Simulation summary

| Formula | Symmetry | System | Theory | Remark | Result |
|---|---|---|---|---|---|
| iPrOH adsorbed on bare Si(100), with buckled dimers (p(2×2)) | - | undissociated, 0.85 molecules/nm² | RPBE-D3//r2SCAN+rVV10 | the same calculation in r2SCAN+rVV10 missed its lab check | electronic adsorption energy ΔE<sub>ads</sub>, exothermic negative -1.02 eV |
| methylated amorphous SiO2 (a model of SiOCH), with 2.8 Si-CH3 and 1.4 OH per nm² | - | full inhibitor layer of (3-aminopropyl)triethoxysilane (bound by APTES + H* → SiC7H18NO2* + C2H6O), 1.45 nm² cell, 0.7 molecules per nm² | r2SCAN+rVV10 | another form might fill its gaps; one patch of a glass that a learned potential made; the slab may have a lower form; this layer may not form | ⟨d(Si–O)⟩ for bonds to the surface 1.64 angstrom; mean Bader charge of the largest adsorbed fragment of a molecule 0.86 e; Δμ per cell vs. the uninhibited surface (positive for positive end outward) -0.19 e Å |
| hydroxylated monoclinic ZrO2(-111), with 4.5 bridging OH per nm² | - | Cl atom (bonded to Zr of the surface; accepting 2 H bonds from O) of reacted HCl (split into Cl (on Zr) and H (on O)), coverage 0.75 per nm² | PBEsol ΔSCF on r2SCAN+rVV10 geometries | its lab check passed, but had no case like this; other products may be lower | Cl 2p3/2 core ionization energy (relative to the vacuum level of the surface with no adsorbate, calibrated using one experimental peak) 202.96 eV |
| single Mo adatom on N-covered Cu(100) (θ_N = 0.25 ML) | - | - | r2SCAN+rVV10 | this method missed its lab check on metal adatoms; the added element's arrangement is assumed; one such structure, met by chance | adsorption energy from the free atom, once it has entered or rearranged the surface -4.881 eV |
| C | Fd-3m | vacancy of C next to interstitial H, charge -2, spin 1/2, about Cs symmetry, nucleus: C with 4 C at 1.53 to 1.55 Å, 2.43 Å from the atom with the most spin, mean of 4 alike | r2SCAN on HSE06 geometries | in a test radical the isotropic part was over 25% off the all-electron value | carbon-13 contact hyperfine coupling 22.2 MHz; dipolar ¹³C hyperfine coupling constant T (A∥ = a<sub>iso</sub> + 2T) 2.77 MHz |
| process e⁻ + Ta(NH<sub>2</sub>)<sub>4</sub> → Ta(NH<sub>2</sub>)<sub>3</sub>⁻ + NH<sub>2</sub> (DEA, gas phase) | - | - | CCSD(T)//ωB97X-D3(BJ) | not checked against measurements; spin-contaminated | 0 K thermochemical threshold energy 3.80 eV |
| interstitial H in non-crystalline InGaZnO<sub>4</sub> | - | averaged over samples | r2SCAN + transition-state theory | a learned potential made the glass; the activation energy is too high, to judge by measurements | trap-limited defect diffusivity at 100 °C as log10(D in cm²/s), E<sub>F</sub> at the CBM, trapping in charge state -1 -18.2; trap-limited defect diffusivity at 200 °C as log10(D in cm²/s), E<sub>F</sub> at the CBM, trapping in charge state -1 -14.7; trap-limited defect diffusivity at 300 °C as log10(D in cm²/s), E<sub>F</sub> at the CBM, trapping in charge state -1 -12.4; trap-limited defect diffusivity at 400 °C as log10(D in cm²/s), E<sub>F</sub> at the CBM, trapping in charge state -1 -10.8 |
| polar orthorhombic (Pca21) HfO2 with Sn on 3.12% of the cation sites and uncompensated vacancies on 1.56% of the O sites | - | stress-free, one quasi-random Hf31SnO63 cell, single domain, axis 1 the long one and 3 along the polarization as counted from fluorite | PBEsol | not checked against measurements | elastic stiffness C<sub>44</sub> 86 GPa; elastic stiffness C<sub>55</sub> 86 GPa; elastic stiffness C<sub>66</sub> 122 GPa |
| Hf adatom on freestanding monolayer 1T-SnS<sub>2</sub> | - | - | rev-vdW-DF2 | a carrier spreads over the cell; such values missed their lab check | (2+/+) defect level above the top of the valence band 0.41 eV; (2+/+) defect level below the bottom of the conduction band 1.07 eV; (+2/+1) transition level referenced to vacuum -6.53 eV |
| antipolar Pbca phase of Hf<sub>0.25</sub>Zr<sub>0.75</sub>O<sub>2</sub> with 3.12% Ce substitution on the cation sublattice | - | fully relaxed Zr<sub>24</sub>Hf<sub>7</sub>CeO<sub>64</sub> supercell, one special quasi-random structure | r2SCAN+rVV10 | - | cell volume per cation 33.71 Å^3 |
| Σ9 (114)[1-10] symmetric tilt grain boundary in rock-salt ZrN | - | - | r2SCAN | not checked against measurements | W<sub>sep</sub> (to plain, relaxed crystal faces) 2.03 J m⁻²; work of separation of the perfect crystal along the grain boundary planes 4.31 J m⁻² |
| wurtzite GaN doped with 6.25% B on the cation sites | - | fully relaxed Ga<sub>45</sub>B<sub>3</sub>N<sub>48</sub> supercell, one special quasi-random structure | HSE06 | not checked against measurements | ε<sub>⊥</sub>^S (static, E ⊥ c) 9.41; ε<sub>33</sub>^S (static) 10.43 |
| a (100) superlattice of rutile TiO2 and GeO2 | - | 1 and 3 cation planes in turn, stress-free, space group P2/m, the ideal rutile cell's axes | PBEsol | the same calculation in PBEsol on the r2SCAN+rVV10 structure missed its lab check | optical dielectric constant along the a axis 4.92; bb component of the electronic dielectric tensor 4.90; optical-frequency dielectric constant for E ∥ c 5.72 |
| bare W(110) | - | reaction WCl5 → WCl4* + Cl* at a full inhibitor layer of bis(dimethylamino)dimethylsilane (bound by SiMe2(NMe2)2 → SiC4H12N* + C2H6N*; 1.3 per nm²), 1.48 nm² cell, gas at 10 Pa | transition-state theory on rev-vdW-DF2//r2SCAN+rVV10 | not checked against measurements; from a constrained structure, not a true saddle; the adsorbed precursor is ionized, so this holds only at about one per cell; the rate leaves out the wait in a deeper state, so may be far too fast; the top may be a constrained point on the way into the layer; with estimated vibrations | log10(r<sub>net</sub> / s⁻¹) per site at 250 °C, competing reactions neglected 4.1; log10(r<sub>net</sub> / s⁻¹) per site at 400 °C, competing reactions neglected 4.0; log10(r<sub>net</sub> / s⁻¹) per site at 550 °C, competing reactions neglected 3.7 |
| amorphous In-Zn oxide (In:Zn = 1:1) | - | In atom (bonded to 6 O at 2.11 to 2.26 Å), defect-free, quenched sample 2 | LAK on r2SCAN geometries | such values missed their lab check, which had only other elements; a learned potential made the glass | quadrupole coupling constant C_Q of ¹¹⁵In -137 MHz |
| zinc-blende Ge<sub>0.5</sub>Si<sub>0.5</sub> | - | Nb substituting for Ge (Nb<sub>Ge</sub>), ordered structure, charge state +1, off-center Nb, free-carrier scattering neglected | HSE06 (partly with r2SCAN force constants) + T-matrix and Boltzmann transport | the same calculation in r2SCAN missed its lab check on dopants that give free carriers; from a small supercell, whose images affect the defect strongly; the real, disordered material conducts heat much less well | 300 K lattice thermal conductivity at a defect density of 1E17 cm-3 132 W m-1 K-1; k<sub>L</sub> (300 K, defect conc. 1e18 cm⁻³) 128 W m-1 K-1; κ<sub>ph</sub> (T = 300 K, n<sub>def</sub> = 1 × 10¹⁹ cm⁻³) 101 W m-1 K-1; phonon thermal conductivity at 300 K and a defect density of 1 × 10²⁰ cm⁻³ 47.0 W m-1 K-1; phonon thermal conductivity at 300 K and a defect density of 1 × 10²¹ cm⁻³ 16.1 W m-1 K-1 |